- trigonal Cs₆OSe₂ (P-3m1), under 0.5 GPa pressure: LDA CBM effective mass 0.29 m0
- FeSnAl (I4mm), on the lattice of FeGaAl: MGGAC net magnetic moment μ 0.3 μ_B/atom
- tetragonal BiCu₃O₄ (I-42m): MACE-MPA-0 (machine-learned potential) (remark: without LO-TO splitting) highest-frequency Γ mode without LO–TO splitting 463 cm⁻¹
- CrTe3Se8 (P-3m1): rev-vdW-DF2 calculated E_g 0.0 eV
- CaTlO3 (Pm-3m): HSE06 (remark: doubtful: it includes the strain energy of another functional's geometry) E_form -1.0 eV/atom
- hexagonal SnS (tin monosulfide) (P6₃/mmc): RPA@r2SCAN (remark: doubtful: it includes the strain energy of another functional's geometry) E_form -0.4 eV/atom; vs measured: SnS (Pnma): formation enthalpy -100 kJ/mol (298 K)
- orthorhombic Au₇PtSc (Imm2): r2SCAN Debye temperature (elastic) 132.4 K
- orthorhombic Co₂MnZn₃ (Cmmm), -0.5% biaxial strain parallel to (001): PBEsol cell volume per atom 12 Å³/atom